compound, symmetry, system, observed, functional, remark, work function [eV]
Ni, Fm-3m, "(501) surface, vicinal to (100), no surface reconstruction", "Ni (Fm-3m): work function = 5.03 eV (Richardson plot, bulk metal, thermionic emission)", LDA on rescaled PBEsol geometries, not checked against measurements, 5.10